First-principles data

- Al5As4Sb (I-4, tetragonal), ε_[001] = -1.6%, uniaxial: MGGAC calculated band gap 2.07 eV
- Al2Ag2TeSe3 (C2, monoclinic): evGW0@r2SCAN calculated band gap 2.36 eV